## layered perovskite distrontium ruthenate
HISS+SOC results
remark: doubtful
calculated energy gap: 0.52 eV

## B2 VTc, (110) surface, 6.3 Å film
r2SCAN+SOC results
calculated energy gap: 0.00 eV